| Crystal | Symmetry | Functional | Result |
|---|---|---|---|
| Sr2Pt4Sn3Sb | P-4m2, #115 | r²SCAN | zz component of the Sr electric-field-gradient tensor in its principal axis system -0.80 ×10²¹ V/m²; quadrupole asymmetry parameter for strontium 0.76; unsigned quadrupole coupling constant (QCC) of Sr 5.89 MHz; highest NQR transition frequency for Sr 0.933 MHz; zz component of the Sb electric-field-gradient tensor in its principal axis system -15.3 ×10²¹ V/m²; quadrupole asymmetry parameter for antimony 0.00 |
| Pd4SnAs | Pnma | r²SCAN | zz component of the Sn electric-field-gradient tensor in its principal axis system 12.9 ×10²¹ V/m²; quadrupole asymmetry parameter for tin 0.41; zz component of the As electric-field-gradient tensor in its principal axis system -6.45 ×10²¹ V/m²; quadrupole asymmetry parameter for arsenic 0.36; unsigned quadrupole coupling constant (QCC) of As 48.5 MHz; highest NQR transition frequency for As 24.8 MHz |
| PbMnI4 | C2/m | r2SCAN+U+rVV10 | zz component of the Pb electric-field-gradient tensor in its principal axis system -4.02 ×10²¹ V/m²; quadrupole asymmetry parameter for lead 0.99; zz component of the Mn electric-field-gradient tensor in its principal axis system -0.86 ×10²¹ V/m²; quadrupole asymmetry parameter for manganese 0.70; unsigned quadrupole coupling constant (QCC) of Mn 6.84 MHz; highest NQR transition frequency for Mn 1.90 MHz |
| W2RuB2 | P4/mnc, #128 | r²SCAN | zz component of the B electric-field-gradient tensor in its principal axis system -0.55 ×10²¹ V/m²; quadrupole asymmetry parameter for boron 0.13; unsigned quadrupole coupling constant (QCC) of B 0.540 MHz; highest NQR transition frequency for B 0.271 MHz |
| Sr2LaSnSe5 | Cmc21, #36 | r2SCAN+rVV10 | zz component of the La electric-field-gradient tensor in its principal axis system -3.61 ×10²¹ V/m²; quadrupole asymmetry parameter for lanthanum 0.78; unsigned quadrupole coupling constant (QCC) of La 18.0 MHz; highest NQR transition frequency for La 3.60 MHz; zz component of the Sn electric-field-gradient tensor in its principal axis system 15.1 ×10²¹ V/m²; quadrupole asymmetry parameter for tin 0.94 |
| Ra2CoF6 | I4/mmm | r2SCAN+U | zz component of the Ra electric-field-gradient tensor in its principal axis system 1.45 ×10²¹ V/m²; quadrupole asymmetry parameter for radium 0.10; zz component of the Co electric-field-gradient tensor in its principal axis system 9.57 ×10²¹ V/m²; quadrupole asymmetry parameter for cobalt 0.42; unsigned quadrupole coupling constant (QCC) of Co 97.2 MHz; highest NQR transition frequency for Co 20.5 MHz |
| ZrCu8In3 | R3m | r²SCAN | zz component of the Zr electric-field-gradient tensor in its principal axis system -3.16 ×10²¹ V/m²; quadrupole asymmetry parameter for zirconium 0.00; unsigned quadrupole coupling constant (QCC) of Zr 13.4 MHz; highest NQR transition frequency for Zr 4.03 MHz |
| Sc6AgTe2 | Pnma, #62 | r²SCAN | zz component of the Ag electric-field-gradient tensor in its principal axis system 9.49 ×10²¹ V/m²; quadrupole asymmetry parameter for silver 0.54 |